Relaxed structures from a DFT study of O2 adsorbed on Rh(211) precovered with 1.7 hfac per nm²

They can include metastable forms and reference structures, such as a clean host or a free molecule. Learned potentials proposed many of the starting structures, and made any amorphous part.

A slab (C15F18H3O8Rh120), relaxed in rev-vdW-DF2 with the first 60 atoms held:
164
Lattice="13.4753 0 0 -2.6951 13.2031 0 0 0 27.5" pbc="T T F"
Rh 6.738 0 6
Rh -0.27 1.32 6
Rh 6.199 2.641 6
Rh -0.808 3.961 6
Rh 5.66 5.281 6
Rh -1.347 6.601 6
Rh 5.121 7.922 6
Rh -1.887 9.242 6
Rh 4.582 10.562 6
Rh -2.426 11.883 6
Rh 2.156 0.44 6.778
Rh 8.624 1.76 6.778
Rh 1.617 3.081 6.778
Rh 8.085 4.401 6.778
Rh 1.078 5.721 6.778
Rh 7.546 7.042 6.778
Rh 0.539 8.362 6.778
Rh 7.007 9.682 6.778
Rh 0 11.002 6.778
Rh 6.468 12.323 6.778
Rh 11.05 0.88 7.556
Rh 4.043 2.2 7.556
Rh 10.511 3.521 7.556
Rh 3.504 4.841 7.556
Rh 9.972 6.161 7.556
Rh 2.965 7.482 7.556
Rh 9.433 8.802 7.556
Rh 2.426 10.122 7.556
Rh 8.894 11.443 7.556
Rh 1.887 12.763 7.556
Rh 0 0 8.334
Rh 6.468 1.32 8.334
Rh -0.539 2.641 8.334
Rh 5.929 3.961 8.334
Rh -1.078 5.281 8.334
Rh 5.39 6.601 8.334
Rh -1.617 7.922 8.334
Rh 4.851 9.242 8.334
Rh -2.156 10.562 8.334
Rh 4.312 11.883 8.334
Rh 8.894 0.44 9.112
Rh 1.887 1.76 9.112
Rh 8.355 3.081 9.112
Rh 1.347 4.401 9.112
Rh 7.816 5.721 9.112
Rh 0.808 7.042 9.112
Rh 7.277 8.362 9.112
Rh 0.27 9.682 9.112
Rh 6.738 11.002 9.112
Rh -0.269 12.323 9.112
Rh 4.312 0.88 9.89
Rh 10.78 2.2 9.89
Rh 3.773 3.521 9.89
Rh 10.241 4.841 9.89
Rh 3.234 6.161 9.89
Rh 9.702 7.482 9.89
Rh 2.695 8.802 9.89
Rh 9.163 10.122 9.89
Rh 2.156 11.443 9.89
Rh 8.624 12.763 9.89
Rh 6.182 2.637 10.649
Rh 5.641 5.275 10.646
Rh 12.104 6.597 10.646
Rh 11.573 9.241 10.649
Rh 4.566 10.557 10.642
Rh 13.178 1.315 10.661
Rh 12.648 3.953 10.65
Rh 5.092 7.915 10.652
Rh 11.03 11.88 10.655
Rh 4.014 13.198 10.656
Rh 2.131 0.433 11.403
Rh 8.596 1.757 11.427
Rh 1.595 3.075 11.398
Rh 8.068 4.386 11.419
Rh 1.049 5.715 11.404
Rh 7.525 7.031 11.396
Rh 0.517 8.358 11.405
Rh 6.981 9.678 11.396
Rh -0.01 11.004 11.398
Rh 6.438 12.316 11.404
Rh 4.039 2.208 12.185
Rh 10.512 3.507 12.195
Rh 3.498 4.846 12.192
Rh 9.989 6.165 12.22
Rh 2.964 7.473 12.232
Rh 9.44 8.802 12.176
Rh 2.436 10.123 12.163
Rh 8.9 11.445 12.217
Rh 1.888 12.77 12.241
Rh 11.05 0.86 12.251
Rh 6.461 1.319 13.013
Rh -0.522 2.642 13.029
Rh 5.936 3.973 12.992
Rh -1.077 5.278 13.006
Rh 5.401 6.599 13.015
Rh -1.596 7.925 13.016
Rh 4.848 9.234 13.02
Rh -2.126 10.575 13.012
Rh 4.289 11.87 13.014
Rh 10.78 13.198 13.025
Rh 8.86 0.396 13.688
Rh 1.856 1.749 13.694
Rh 1.329 4.399 13.692
Rh 7.834 5.742 13.689
Rh 0.807 7.04 13.699
Rh 7.245 8.347 13.68
Rh 0.256 9.684 13.694
Rh 6.692 10.993 13.688
Rh -0.253 12.341 13.707
Rh 8.329 3.081 13.764
Rh 10.241 4.839 14.445
Rh 4.271 0.909 14.49
Rh 10.725 2.176 14.508
Rh 3.783 3.54 14.486
Rh 3.191 6.139 14.46
Rh 9.669 7.492 14.461
Rh 2.658 8.8 14.498
Rh 9.127 10.091 14.454
Rh 2.129 11.424 14.512
Rh 8.571 12.723 14.481
O 7.858 2.863 15.84
H 5.994 3.591 16.122
C 4.954 3.922 16.209
O 3.032 9.525 16.239
O 2.76 10.871 16.241
O 10.19 8.17 16.275
C 9.963 9.476 16.308
O 4.543 1.551 16.368
C 10.912 3.201 16.42
O 10.509 4.457 16.383
O 3.938 6.117 16.398
C 10.012 2.049 16.532
C 4.059 2.785 16.469
F -0.28 3.853 16.485
F -1.151 9.77 16.486
C 8.57 9.931 16.498
C 8.59 2.249 16.646
F 11.106 11.582 16.603
O 8.384 12.341 16.554
C 4.827 5.286 16.692
H 7.913 9.1 16.783
F 12.745 1.754 16.945
C 11.142 10.264 16.906
C 8.163 11.205 17.037
H 10.412 1.208 17.106
C 12.297 3.026 17.057
F 7.173 5.551 17.059
F 1.97 1.95 17.219
C 2.914 2.876 17.477
F 2.33 4.095 17.489
F 7.538 0.354 17.584
C 5.958 5.809 17.614
F 5.866 7.131 17.814
C 7.873 1.633 17.873
F 6.015 10.811 17.942
F 6.759 2.312 18.182
F 11.11 10.159 18.257
C 7.279 11.148 18.303
F 12.243 3.326 18.376
F 3.392 2.642 18.724
F 5.908 5.184 18.809
F 7.247 12.329 18.936
F 8.679 1.633 18.953
F 7.729 10.211 19.164

A slab (C15F18H3O8Rh120), relaxed in rev-vdW-DF2 with the first 60 atoms held:
164
Lattice="13.4753 0 0 -2.6951 13.2031 0 0 0 27.5" pbc="T T F"
Rh 6.738 0 6
Rh -0.27 1.32 6
Rh 6.199 2.641 6
Rh -0.808 3.961 6
Rh 5.66 5.281 6
Rh -1.347 6.601 6
Rh 5.121 7.922 6
Rh -1.887 9.242 6
Rh 4.582 10.562 6
Rh -2.426 11.883 6
Rh 2.156 0.44 6.778
Rh 8.624 1.76 6.778
Rh 1.617 3.081 6.778
Rh 8.085 4.401 6.778
Rh 1.078 5.721 6.778
Rh 7.546 7.042 6.778
Rh 0.539 8.362 6.778
Rh 7.007 9.682 6.778
Rh 0 11.002 6.778
Rh 6.468 12.323 6.778
Rh 11.05 0.88 7.556
Rh 4.043 2.2 7.556
Rh 10.511 3.521 7.556
Rh 3.504 4.841 7.556
Rh 9.972 6.161 7.556
Rh 2.965 7.482 7.556
Rh 9.433 8.802 7.556
Rh 2.426 10.122 7.556
Rh 8.894 11.443 7.556
Rh 1.887 12.763 7.556
Rh 0 0 8.334
Rh 6.468 1.32 8.334
Rh -0.539 2.641 8.334
Rh 5.929 3.961 8.334
Rh -1.078 5.281 8.334
Rh 5.39 6.601 8.334
Rh -1.617 7.922 8.334
Rh 4.851 9.242 8.334
Rh -2.156 10.562 8.334
Rh 4.312 11.883 8.334
Rh 8.894 0.44 9.112
Rh 1.887 1.76 9.112
Rh 8.355 3.081 9.112
Rh 1.347 4.401 9.112
Rh 7.816 5.721 9.112
Rh 0.808 7.042 9.112
Rh 7.277 8.362 9.112
Rh 0.27 9.682 9.112
Rh 6.738 11.002 9.112
Rh -0.269 12.323 9.112
Rh 4.312 0.88 9.89
Rh 10.78 2.2 9.89
Rh 3.773 3.521 9.89
Rh 10.241 4.841 9.89
Rh 3.234 6.161 9.89
Rh 9.702 7.482 9.89
Rh 2.695 8.802 9.89
Rh 9.163 10.122 9.89
Rh 2.156 11.443 9.89
Rh 8.624 12.763 9.89
Rh 6.182 2.637 10.649
Rh 5.641 5.275 10.646
Rh 12.104 6.597 10.646
Rh 11.573 9.241 10.649
Rh 4.566 10.557 10.642
Rh 13.178 1.315 10.661
Rh 12.648 3.953 10.65
Rh 5.092 7.915 10.652
Rh 11.03 11.88 10.655
Rh 4.014 13.198 10.656
Rh 2.131 0.433 11.403
Rh 8.596 1.757 11.427
Rh 1.595 3.074 11.398
Rh 8.068 4.386 11.419
Rh 1.049 5.715 11.404
Rh 7.525 7.031 11.396
Rh 0.517 8.358 11.405
Rh 6.981 9.678 11.396
Rh -0.01 11.004 11.398
Rh 6.438 12.316 11.404
Rh 4.039 2.208 12.185
Rh 10.512 3.507 12.195
Rh 3.498 4.846 12.192
Rh 9.989 6.164 12.22
Rh 2.964 7.473 12.232
Rh 9.44 8.801 12.176
Rh 2.436 10.123 12.163
Rh 8.9 11.445 12.217
Rh 1.888 12.77 12.241
Rh 11.05 0.86 12.251
Rh 6.461 1.319 13.013
Rh -0.522 2.642 13.029
Rh 5.936 3.973 12.992
Rh -1.077 5.278 13.006
Rh 5.401 6.598 13.015
Rh -1.596 7.925 13.016
Rh 4.848 9.234 13.02
Rh -2.126 10.575 13.012
Rh 4.289 11.87 13.014
Rh 10.78 13.198 13.025
Rh 8.86 0.396 13.687
Rh 1.856 1.749 13.694
Rh 1.329 4.398 13.692
Rh 7.835 5.742 13.689
Rh 0.806 7.04 13.699
Rh 7.245 8.346 13.68
Rh 0.256 9.684 13.694
Rh 6.692 10.993 13.688
Rh -0.253 12.341 13.707
Rh 8.329 3.081 13.764
Rh 10.241 4.839 14.445
Rh 4.272 0.909 14.49
Rh 10.725 2.176 14.509
Rh 3.783 3.54 14.486
Rh 3.19 6.139 14.46
Rh 9.67 7.492 14.461
Rh 2.658 8.8 14.498
Rh 9.128 10.09 14.453
Rh 2.129 11.424 14.511
Rh 8.571 12.723 14.481
O 7.857 2.863 15.839
H 5.995 3.593 16.122
C 4.954 3.923 16.21
O 3.031 9.525 16.239
O 2.759 10.871 16.241
O 10.194 8.173 16.273
C 9.964 9.478 16.307
O 4.547 1.552 16.368
C 10.912 3.199 16.42
O 10.511 4.456 16.383
O 3.935 6.116 16.398
C 10.01 2.048 16.531
C 4.061 2.786 16.469
F -0.279 3.85 16.489
F -1.15 9.776 16.487
C 8.571 9.929 16.499
C 8.589 2.252 16.647
F 11.104 11.586 16.603
O 8.382 12.339 16.553
C 4.827 5.289 16.69
H 7.915 9.096 16.782
F 12.743 1.75 16.945
C 11.141 10.268 16.906
C 8.156 11.201 17.032
H 10.408 1.207 17.107
C 12.296 3.022 17.059
F 7.175 5.538 17.062
F 1.971 1.949 17.217
C 2.915 2.875 17.477
F 2.33 4.093 17.491
F 7.518 0.372 17.595
C 5.961 5.818 17.605
F 5.88 7.144 17.779
C 7.871 1.648 17.88
F 5.99 10.825 17.9
F 6.767 2.342 18.192
F 11.108 10.163 18.257
C 7.251 11.144 18.284
F 12.242 3.321 18.378
F 3.393 2.639 18.723
F 5.899 5.217 18.812
F 7.223 12.32 18.925
F 8.682 1.64 18.955
F 7.676 10.196 19.144

A slab (C15F18H3O8Rh120), relaxed in rev-vdW-DF2 with the first 60 atoms held:
164
Lattice="13.4753 0 0 -2.6951 13.2031 0 0 0 27.5" pbc="T T F"
Rh 6.738 0 6
Rh -0.27 1.32 6
Rh 6.199 2.641 6
Rh -0.808 3.961 6
Rh 5.66 5.281 6
Rh -1.347 6.601 6
Rh 5.121 7.922 6
Rh -1.887 9.242 6
Rh 4.582 10.562 6
Rh -2.426 11.883 6
Rh 2.156 0.44 6.778
Rh 8.624 1.76 6.778
Rh 1.617 3.081 6.778
Rh 8.085 4.401 6.778
Rh 1.078 5.721 6.778
Rh 7.546 7.042 6.778
Rh 0.539 8.362 6.778
Rh 7.007 9.682 6.778
Rh 0 11.002 6.778
Rh 6.468 12.323 6.778
Rh 11.05 0.88 7.556
Rh 4.043 2.2 7.556
Rh 10.511 3.521 7.556
Rh 3.504 4.841 7.556
Rh 9.972 6.161 7.556
Rh 2.965 7.482 7.556
Rh 9.433 8.802 7.556
Rh 2.426 10.122 7.556
Rh 8.894 11.443 7.556
Rh 1.887 12.763 7.556
Rh 0 0 8.334
Rh 6.468 1.32 8.334
Rh -0.539 2.641 8.334
Rh 5.929 3.961 8.334
Rh -1.078 5.281 8.334
Rh 5.39 6.601 8.334
Rh -1.617 7.922 8.334
Rh 4.851 9.242 8.334
Rh -2.156 10.562 8.334
Rh 4.312 11.883 8.334
Rh 8.894 0.44 9.112
Rh 1.887 1.76 9.112
Rh 8.355 3.081 9.112
Rh 1.347 4.401 9.112
Rh 7.816 5.721 9.112
Rh 0.808 7.042 9.112
Rh 7.277 8.362 9.112
Rh 0.27 9.682 9.112
Rh 6.738 11.002 9.112
Rh -0.269 12.323 9.112
Rh 4.312 0.88 9.89
Rh 10.78 2.2 9.89
Rh 3.773 3.521 9.89
Rh 10.241 4.841 9.89
Rh 3.234 6.161 9.89
Rh 9.702 7.482 9.89
Rh 2.695 8.802 9.89
Rh 9.163 10.122 9.89
Rh 2.156 11.443 9.89
Rh 8.624 12.763 9.89
Rh 6.192 2.642 10.642
Rh 5.101 7.917 10.644
Rh 11.565 9.238 10.646
Rh 13.189 1.322 10.659
Rh 12.642 3.953 10.667
Rh 5.641 5.276 10.652
Rh 12.111 6.592 10.65
Rh 4.562 10.56 10.651
Rh 11.031 11.887 10.65
Rh 4.018 13.199 10.652
Rh 2.14 0.453 11.424
Rh 8.6 1.757 11.404
Rh 1.599 3.066 11.435
Rh 8.065 4.404 11.427
Rh 1.062 5.708 11.392
Rh 7.52 7.032 11.414
Rh 0.513 8.359 11.399
Rh 6.993 9.675 11.386
Rh -0.028 11.006 11.401
Rh 6.445 12.32 11.394
Rh 11.051 0.88 12.222
Rh 4.066 2.206 12.16
Rh 3.511 4.847 12.23
Rh 9.973 6.146 12.196
Rh 2.965 7.485 12.18
Rh 9.441 8.803 12.219
Rh 2.429 10.124 12.207
Rh 8.898 11.444 12.179
Rh 1.883 12.754 12.233
Rh 10.517 3.505 12.255
Rh 0.006 0.002 13.013
Rh 6.456 1.315 13.014
Rh -0.539 2.65 13.031
Rh 5.935 3.963 13.011
Rh -1.073 5.284 13.029
Rh 5.386 6.61 13.003
Rh -1.607 7.922 13.012
Rh 4.865 9.242 13.006
Rh 11.31 10.561 13.006
Rh 4.319 11.876 13.025
Rh 8.846 0.433 13.689
Rh 8.323 3.043 13.689
Rh 1.349 4.436 13.699
Rh 7.792 5.736 13.745
Rh 0.777 7.032 13.682
Rh 7.286 8.384 13.684
Rh 0.231 9.688 13.689
Rh 6.703 10.99 13.674
Rh -0.286 12.303 13.688
Rh 1.834 1.756 13.78
Rh 9.713 7.484 14.444
Rh 4.282 0.884 14.459
Rh 10.727 2.162 14.484
Rh 3.775 3.514 14.459
Rh 10.178 4.822 14.52
Rh 3.213 6.172 14.482
Rh 2.642 8.779 14.458
Rh 9.108 10.129 14.462
Rh 2.138 11.445 14.462
Rh 8.575 12.728 14.476
O 2.042 1.845 15.747
O 7.276 5.584 15.799
O 3.46 2.088 15.907
O 3.63 6.89 16.316
C 3.422 8.202 16.335
O 9.482 10.729 16.33
C 10.312 5.851 16.448
O 9.916 7.109 16.392
C 9.322 12.045 16.363
F -1.789 12.335 16.418
C 9.405 4.709 16.548
C 7.97 4.841 16.531
F 5.79 8.456 16.499
C 2.036 8.68 16.515
O 1.911 11.105 16.509
C 7.961 12.595 16.497
O 10.534 1.804 16.555
F -0.877 6.531 16.58
F 4.609 10.289 16.64
H 1.359 7.861 16.786
H 7.233 11.812 16.754
F 13.153 0.895 16.861
C 4.618 8.966 16.931
F 12.171 4.428 17.018
C 1.582 9.976 16.953
C 10.534 12.755 16.98
C 10.34 0.685 17.075
F 7.342 2.63 17.109
H 9.789 3.849 17.104
C 11.687 5.688 17.121
F -0.698 9.58 17.435
C 7.169 3.927 17.492
F 5.861 4.2 17.46
C 0.462 9.972 18.023
F 8.395 0.151 18.318
F 4.596 8.852 18.282
F 10.598 12.465 18.302
F 11.594 5.984 18.438
C 9.644 0.661 18.455
F 0.283 11.182 18.56
F 7.609 4.05 18.761
F 9.557 1.884 18.993
F 0.74 9.094 19.013
F 7.631 13.067 19.305

A slab (C15F18H3O8Rh120), relaxed in rev-vdW-DF2 with the first 60 atoms held:
164
Lattice="13.4753 0 0 -2.6951 13.2031 0 0 0 27.5" pbc="T T F"
Rh 6.738 0 6
Rh -0.27 1.32 6
Rh 6.199 2.641 6
Rh -0.808 3.961 6
Rh 5.66 5.281 6
Rh -1.347 6.601 6
Rh 5.121 7.922 6
Rh -1.887 9.242 6
Rh 4.582 10.562 6
Rh -2.426 11.883 6
Rh 2.156 0.44 6.778
Rh 8.624 1.76 6.778
Rh 1.617 3.081 6.778
Rh 8.085 4.401 6.778
Rh 1.078 5.721 6.778
Rh 7.546 7.042 6.778
Rh 0.539 8.362 6.778
Rh 7.007 9.682 6.778
Rh 0 11.002 6.778
Rh 6.468 12.323 6.778
Rh 11.05 0.88 7.556
Rh 4.043 2.2 7.556
Rh 10.511 3.521 7.556
Rh 3.504 4.841 7.556
Rh 9.972 6.161 7.556
Rh 2.965 7.482 7.556
Rh 9.433 8.802 7.556
Rh 2.426 10.122 7.556
Rh 8.894 11.443 7.556
Rh 1.887 12.763 7.556
Rh 0 0 8.334
Rh 6.468 1.32 8.334
Rh -0.539 2.641 8.334
Rh 5.929 3.961 8.334
Rh -1.078 5.281 8.334
Rh 5.39 6.601 8.334
Rh -1.617 7.922 8.334
Rh 4.851 9.242 8.334
Rh -2.156 10.562 8.334
Rh 4.312 11.883 8.334
Rh 8.894 0.44 9.112
Rh 1.887 1.76 9.112
Rh 8.355 3.081 9.112
Rh 1.347 4.401 9.112
Rh 7.816 5.721 9.112
Rh 0.808 7.042 9.112
Rh 7.277 8.362 9.112
Rh 0.27 9.682 9.112
Rh 6.738 11.002 9.112
Rh -0.269 12.323 9.112
Rh 4.312 0.88 9.89
Rh 10.78 2.2 9.89
Rh 3.773 3.521 9.89
Rh 10.241 4.841 9.89
Rh 3.234 6.161 9.89
Rh 9.702 7.482 9.89
Rh 2.695 8.802 9.89
Rh 9.163 10.122 9.89
Rh 2.156 11.443 9.89
Rh 8.624 12.763 9.89
Rh 13.188 1.315 10.644
Rh 6.178 2.639 10.648
Rh 12.648 3.959 10.648
Rh 5.638 5.28 10.647
Rh 4.567 10.559 10.645
Rh 12.101 6.597 10.658
Rh 5.094 7.92 10.654
Rh 11.568 9.241 10.652
Rh 11.029 11.876 10.656
Rh 4.017 13.195 10.653
Rh 2.127 0.431 11.408
Rh 8.596 1.755 11.4
Rh 1.601 3.077 11.396
Rh 8.066 4.402 11.397
Rh 1.059 5.719 11.399
Rh 7.528 7.039 11.396
Rh 0.514 8.352 11.409
Rh 6.982 9.692 11.419
Rh -0.013 10.997 11.399
Rh 6.436 12.303 11.432
Rh 11.049 0.883 12.177
Rh 4.041 2.2 12.183
Rh 10.506 3.538 12.203
Rh 3.502 4.835 12.212
Rh 2.971 7.467 12.242
Rh 9.435 8.809 12.192
Rh 2.435 10.118 12.162
Rh 8.887 11.465 12.237
Rh 1.886 12.76 12.231
Rh 9.983 6.159 12.256
Rh 6.46 1.329 13.014
Rh -0.513 2.645 13.002
Rh 5.932 3.975 13.01
Rh -1.066 5.28 13.012
Rh 5.396 6.608 13.013
Rh -1.608 7.922 13.028
Rh 4.848 9.243 13.01
Rh -2.121 10.568 13.019
Rh 4.288 11.877 13.01
Rh 10.767 13.197 13.019
Rh 8.846 0.444 13.678
Rh 1.856 1.743 13.688
Rh 8.313 3.088 13.682
Rh 1.327 4.399 13.693
Rh 7.799 5.728 13.692
Rh 0.814 7.037 13.703
Rh 7.255 8.341 13.671
Rh 0.26 9.68 13.696
Rh -0.26 12.33 13.701
Rh 6.721 11.026 13.793
Rh 10.739 2.203 14.425
Rh 4.289 0.889 14.459
Rh 3.76 3.51 14.499
Rh 10.229 4.819 14.496
Rh 3.23 6.131 14.476
Rh 9.638 7.512 14.488
Rh 2.656 8.792 14.502
Rh 9.162 10.13 14.46
Rh 2.13 11.42 14.511
Rh 8.609 12.827 14.489
O 6.238 10.518 15.845
H 5.771 3.512 16.335
C 4.702 3.777 16.346
O 2.965 9.511 16.256
O 2.706 10.856 16.255
O 11.063 0.241 16.419
O 4.349 1.383 16.394
C 10.463 1.438 16.42
C 11.308 2.619 16.425
F -0.161 4.627 16.432
O 9.517 8.02 16.437
C 3.842 2.605 16.491
C 10.975 4.045 16.495
O 9.794 4.577 16.5
O 3.776 6.003 16.512
F -1.454 9.198 16.503
C 9.632 9.334 16.502
C 7.11 9.914 16.506
C 8.53 10.257 16.477
F 8.403 0.254 16.576
H 12.373 2.394 16.554
F 1.539 1.972 16.712
F 8.255 2.421 16.744
F 6.343 7.682 16.687
F 11.893 6.235 16.835
H 8.715 11.294 16.793
F 11.141 11.162 16.907
C 9.049 1.363 17.021
C 12.127 4.93 17.022
C 4.437 5.071 16.993
C 10.971 9.827 17.072
C 2.559 2.632 17.329
C 6.573 8.798 17.437
F 2.14 3.893 17.581
F 5.417 9.176 17.994
F 6.439 5.226 18.249
F 9.142 1.264 18.366
F 12.278 4.715 18.353
C 5.093 5.284 18.38
F 7.442 8.485 18.409
F 11.012 9.57 18.4
F 2.765 2.023 18.511
F 4.756 6.454 18.926
F 4.713 4.289 19.213

A slab (C15F18H3O6Rh120), relaxed in rev-vdW-DF2 with the first 60 atoms held:
162
Lattice="13.4753 0 0 -2.6951 13.2031 0 0 0 27.5" pbc="T T F"
Rh 6.738 0 6
Rh -0.27 1.32 6
Rh 6.199 2.641 6
Rh -0.808 3.961 6
Rh 5.66 5.281 6
Rh -1.347 6.601 6
Rh 5.121 7.922 6
Rh -1.887 9.242 6
Rh 4.582 10.562 6
Rh -2.426 11.883 6
Rh 2.156 0.44 6.778
Rh 8.624 1.76 6.778
Rh 1.617 3.081 6.778
Rh 8.085 4.401 6.778
Rh 1.078 5.721 6.778
Rh 7.546 7.042 6.778
Rh 0.539 8.362 6.778
Rh 7.007 9.682 6.778
Rh 0 11.002 6.778
Rh 6.468 12.323 6.778
Rh 11.05 0.88 7.556
Rh 4.043 2.2 7.556
Rh 10.511 3.521 7.556
Rh 3.504 4.841 7.556
Rh 9.972 6.161 7.556
Rh 2.965 7.482 7.556
Rh 9.433 8.802 7.556
Rh 2.426 10.122 7.556
Rh 8.894 11.443 7.556
Rh 1.887 12.763 7.556
Rh 0 0 8.334
Rh 6.468 1.32 8.334
Rh -0.539 2.641 8.334
Rh 5.929 3.961 8.334
Rh -1.078 5.281 8.334
Rh 5.39 6.601 8.334
Rh -1.617 7.922 8.334
Rh 4.851 9.242 8.334
Rh -2.156 10.562 8.334
Rh 4.312 11.883 8.334
Rh 8.894 0.44 9.112
Rh 1.887 1.76 9.112
Rh 8.355 3.081 9.112
Rh 1.347 4.401 9.112
Rh 7.816 5.721 9.112
Rh 0.808 7.042 9.112
Rh 7.277 8.362 9.112
Rh 0.27 9.682 9.112
Rh 6.738 11.002 9.112
Rh -0.269 12.323 9.112
Rh 4.312 0.88 9.89
Rh 10.78 2.2 9.89
Rh 3.773 3.521 9.89
Rh 10.241 4.841 9.89
Rh 3.234 6.161 9.89
Rh 9.702 7.482 9.89
Rh 2.695 8.802 9.89
Rh 9.163 10.122 9.89
Rh 2.156 11.443 9.89
Rh 8.624 12.763 9.89
Rh 6.185 2.637 10.65
Rh 5.643 5.276 10.647
Rh 12.102 6.596 10.645
Rh 11.571 9.241 10.648
Rh 4.561 10.556 10.647
Rh 13.176 1.315 10.662
Rh 12.646 3.952 10.652
Rh 5.096 7.919 10.651
Rh 11.029 11.88 10.653
Rh 4.021 13.197 10.652
Rh 2.126 0.439 11.4
Rh 8.597 1.757 11.426
Rh 1.593 3.074 11.396
Rh 8.069 4.387 11.418
Rh 1.047 5.708 11.4
Rh 7.525 7.031 11.395
Rh 0.511 8.354 11.398
Rh 6.984 9.678 11.394
Rh -0.017 11.006 11.392
Rh 6.442 12.317 11.401
Rh 4.038 2.213 12.182
Rh 10.511 3.505 12.195
Rh 3.502 4.837 12.191
Rh 9.988 6.164 12.22
Rh 2.967 7.452 12.21
Rh 9.438 8.801 12.176
Rh 2.423 10.123 12.182
Rh 8.9 11.446 12.217
Rh 1.885 12.792 12.211
Rh 11.05 0.863 12.25
Rh 6.46 1.318 13.014
Rh -0.518 2.643 13.03
Rh 5.939 3.973 12.994
Rh -1.074 5.283 13.01
Rh 5.4 6.599 13.014
Rh -1.605 7.925 13.012
Rh 4.855 9.236 13.032
Rh -2.135 10.571 13.009
Rh 4.296 11.873 13.022
Rh -2.691 13.195 13.03
Rh 8.859 0.398 13.687
Rh 1.861 1.751 13.698
Rh 1.335 4.398 13.694
Rh 7.835 5.742 13.689
Rh 0.798 7.04 13.694
Rh 7.244 8.345 13.68
Rh 0.258 9.685 13.689
Rh 6.687 10.994 13.687
Rh -0.259 12.34 13.7
Rh 8.33 3.08 13.764
Rh 10.244 4.838 14.443
Rh 2.637 8.807 14.412
Rh 2.112 11.414 14.42
Rh 4.28 0.885 14.496
Rh 10.727 2.177 14.509
Rh 3.785 3.537 14.483
Rh 3.19 6.157 14.458
Rh 9.666 7.49 14.463
Rh 9.125 10.091 14.455
Rh 8.571 12.725 14.48
O 7.861 2.864 15.84
H 5.997 3.588 16.125
C 4.957 3.92 16.208
O 10.191 8.173 16.275
C 9.963 9.479 16.306
O 4.546 1.549 16.366
C 10.917 3.203 16.418
O 10.514 4.459 16.383
O 3.931 6.112 16.396
C 10.015 2.051 16.533
C 4.058 2.784 16.461
F -0.275 3.853 16.483
F -1.151 9.775 16.491
C 8.57 9.934 16.5
C 8.594 2.253 16.647
F 11.104 11.585 16.607
O 8.388 12.344 16.552
C 4.831 5.287 16.679
H 7.915 9.103 16.79
F 12.747 1.756 16.946
C 11.139 10.267 16.907
F 7.184 5.528 17.045
C 8.165 11.208 17.036
H 10.414 1.212 17.109
C 12.301 3.028 17.056
F 1.971 1.946 17.217
C 2.915 2.874 17.472
F 2.329 4.091 17.487
F 7.536 0.367 17.603
C 5.972 5.824 17.581
F 5.9 7.155 17.732
C 7.879 1.649 17.881
F 6.016 10.82 17.948
F 6.768 2.333 18.189
F 11.104 10.16 18.259
C 7.284 11.156 18.304
F 12.249 3.331 18.374
F 3.396 2.64 18.718
F 5.906 5.246 18.8
F 7.253 12.338 18.934
F 8.688 1.651 18.958
F 7.731 10.221 19.167
